Calculated properties

optB88-vdW//rev-vdW-DF2 gives ZnCl/Co(0001) (remark: the same calculation in rev-vdW-DF2 missed its lab check) a formation energy, ΔE<sub>form</sub>, using solid Zn, HCl gas and H<sub>2</sub> gas as references of -1.55 eV.

r2SCAN with a full core hole gives an O atom (neighbours Ga at 1.95 Å (which has 5 O), In at 2.15 Å (6 O), In at 2.19 Å (5 O), In at 2.31 Å (6 O)) in amorphous InGaZnO_x (In/Ga/Zn molar ratio 4/1/1) (melt-quench model no. 2, without defects, 1 eV smearing, energy calibration from the experimental ZnO peak position) (remark: not checked against measurements; a learned potential made the glass) a peak absorption cross section at the oxygen K edge (1st peak out of 2) of 1.00 Mb and an oxygen K-edge photoabsorption cross section at peak 2 of 2 of 1.01 Mb.

LAK on r2SCAN geometries gives an O atom (bonded to 1 In, 1 Ga and 2 Zn; 3.68 Å from the defect) at an O vacancy holding one H (charge +1; as H on metal; the missing O was bonded to 3 In and 1 Zn; nearest metals In at 2.1 Å, In at 2.3 Å, Zn at 2.3 Å, In at 2.4 Å and Zn at 3.2 Å) in amorphous In-Ga-Zn oxide (In:Ga:Zn = 4:2:3) (remark: such values missed their lab check; a learned potential made the glass) a C_Q (e²qQ/h) of ¹⁷O of -2.12 MHz.

a collision-limit estimate on CCSD(T)//PBE0-D3(BJ) predicts that the gas-phase reaction TeCl(OtBu) → TeCl + OtBu (remark: not checked against measurements; spin-orbit coupling is treated only roughly) has a log10(k∞,max/s⁻¹) at 200 °C of -7.4, a log10(k∞,max/s⁻¹) at 300 °C of -2.9 and a log10(k∞,max/s⁻¹) at 400 °C of 0.3.

HSE06 on r2SCAN geometries gives an In atom (bonded to 6 O at 2.08 to 2.26 Å) in amorphous In-Ga-Zn oxide (In:Ga:Zn = 2:2:1) (defect-free, quenched sample 5) (remark: such values missed their lab check, which had only other elements; a learned potential made the glass) a C_Q(¹¹⁵In) of 171 MHz.

scalar-relativistic ωB97M-V gives the Ar–Tc pair (neutral atoms, isolated) (zero of energy at infinitely separated atoms, lowest electronic state obtained) (remark: not checked against measurements) a pair potential V(r) at r = 0.6 Å of 810.5 eV, a pair potential V(r) at r = 0.7 Å of 495.3 eV, a pair potential V(r) at r = 0.8 Å of 306.6 eV, a pair potential V(r) at r = 0.9 Å of 188.1 eV, a pair potential V(r) at r = 1 Å of 118.9 eV and a pair potential V(r) at r = 1.1 Å of 77.50 eV.

ωB97X-D3(BJ) predicts that gaseous Zr(NEt2)⁺ (triplet, rearranged, cation of: (diethylamido)zirconium) has a ZPE of 3.785 eV.

RPBE at r2SCAN's lattice predicts that a pair made of a H interstitial and C on the Si site in low quartz (O<sub>2</sub>Si) (charge +1, C1 symmetry, local vibrational mode: the 2nd highest of 6) (remark: its lab check passed, but had no case like this) has a harmonic vibrational frequency of 1482 cm^-1.